Calculated properties

monoclinic Ga2O3, gallium–calcium complex (Ga_{i}–Ca_{Ga}), charge +1, spin 1/2, on the Ga site with 6 O at a mean 2.00 Å, about C1 symmetry, nucleus: Ca with 6 O at 2.16 to 2.30 Å, part of the defect, 5.9 Å from the atom with the most spin by HSE06 hybrid DFT (remark: this charge is never the stable one; the isotropic part lacks core polarization) => A_iso(⁴³Ca) -0.04 MHz, anisotropic ⁴³Ca hyperfine constant b (A∥ = a + 2b) -0.04 MHz
corundum (Al2O3), hydrogen–calcium complex (H_{i}–Ca_{Al}), charge +2, spin 1, about C1 symmetry, nucleus: Ca with 6 O at 2.08 to 2.42 Å, part of the defect, 4.11 Å from the atom with the most spin by DD-PBE0 on HSE06 geometries (remark: the isotropic part lacks core polarization) => A_iso(⁴³Ca) -13.5 MHz, anisotropic ⁴³Ca hyperfine constant b (A∥ = a + 2b) -1.55 MHz
AlN, hydrogen–calcium complex (H_{i}–Ca_{Al}), charge -1, spin 1/2, about Cs symmetry, nucleus: Ca with 4 N at 2.19 to 2.24 Å and 1 H at 2.27 Å, part of the defect, 2.27 Å from the atom with the most spin by DD-PBE0 on HSE06 geometries (remark: this charge is never the stable one; the isotropic part lacks core polarization) => A_iso(⁴³Ca) 3.05 MHz, anisotropic ⁴³Ca hyperfine constant b (A∥ = a + 2b) 0.04 MHz